Calculated properties

Q: What does HSE06 on r2SCAN geometries give for an O atom (neighbours Ga at 1.88 Å (which has 3 O), Ga at 1.88 Å (4 O), Zn at 2.09 Å (4 O); 2.52 Å from the defect) at an O vacancy (charge +1; the missing O was bonded to 2 Ga and 2 Zn; nearest metals Ga at 1.8 Å, Zn at 2.0 Å, Zn at 2.3 Å, Ga at 2.4 Å and Ga at 3.6 Å) in amorphous InGaZnO4 cooled from the melt at 3 K/ps (remark: not checked against measurements; a learned potential made the glass; this form is never the stable one in HSE06)?
A: The isotropic ¹⁷O hyperfine coupling is -45.6 MHz, the principal ¹⁷O hyperfine value (smallest in size) is -35.5 MHz, the principal ¹⁷O hyperfine value (middle in size) is -36.0 MHz and the principal ¹⁷O hyperfine value (largest in size) is -65.4 MHz.

Q: What does LAK + Landauer transport give for the CsCl-type NiAl(110) / Si-terminated fluorite CoSi2(111) junction (listed from the bottom up, strained by up to 2.8%, each crystal's close-packed rows turned from the last one's by 9°) (remark: the same calculation in r2SCAN missed its lab check on sharp joins of pure metals; an idealized interface)?
A: The specific resistance is 2.76 fΩ m², the mean electron reflection probability (incident from the lower NiAl) is 74.5 %, the mean electron reflection probability (incident from the upper CoSi2) is 68.8 % and the Landauer conductance per area is 0.2602 ×10¹⁵ S/m².

Task: estimate the RPBE//r2SCAN+rVV10 result for the reaction Al(PMe3)2* + 3 F* → Al vacancy + AlF3(PMe3)2(g) at a top Al atom (originally bonded to 3 F and 3 O) on fluorinated α-Al2O3(0001), θ(F) = 10.2 nm⁻² (reconstructed surface, 1.37 nm² cell) (remark: not checked against measurements; a state may be metastable; the starting site has a lower form; the surface has many rebuilt forms, and lower ones may exist).
Answer: desorption energy of the etch product 1.47 eV

Task: estimate the optB88-vdW//rev-vdW-DF2 result for the elementary step CH3CHOH* + * → CH2CHOH* + H* on W(110) (remark: not checked against measurements).
Answer: reaction energy (each species adsorbed separately) -0.55 eV